Calculated properties

Within PBEsol on r2SCAN geometries, dissolved K in TiC (space group Fm-3m) (rich limits set by the pure elements or spontaneous vacancies, ignoring other compounds) (remark: the same calculation in r2SCAN missed its lab check; this route is in doubt) is found to have a Ti-rich equilibrium activation enthalpy of diffusion via V_Ti, with its most stable site as the zero of energy of 5.75 eV and an equilibrium activation energy Q for diffusion via Ti vacancies in the C-rich limit, measured from its lowest-energy site of 5.08 eV. Within PBEsol on r2SCAN geometries, solute Zn atoms in TiB₂ (space group P6/mmm) (rich limits from the elemental reference phases or the onset of spontaneous vacancy formation, neglecting secondary compound phases) (remark: the same calculation in r2SCAN missed its lab check; may not be converged with the cell's size; this route is in doubt) is found to have a Ti-rich equilibrium activation enthalpy of diffusion via V_Ti, with its most stable site as the zero of energy of 13.57 eV and an equilibrium activation energy Q for diffusion via Ti vacancies in the B-rich limit, measured from its lowest-energy site of 7.49 eV. Within r²SCAN, solute Pt atoms in TiSi₂ (space group Cmcm) (rich limits from the elemental reference phases or the onset of spontaneous vacancy formation, neglecting secondary compound phases) (remark: this method missed its lab check) is found to have a Ti-rich equilibrium activation enthalpy of diffusion via V_Ti, with its most stable site as the zero of energy of 10.66 eV, an equilibrium activation energy Q for diffusion via Si vacancies in the Ti-rich limit, measured from its lowest-energy site of 1.59 eV, an equilibrium activation energy Q for diffusion via Ti vacancies in the Si-rich limit, measured from its lowest-energy site of 7.14 eV and a Si-rich equilibrium activation enthalpy of diffusion via V_Si, with its most stable site as the zero of energy of 2.30 eV.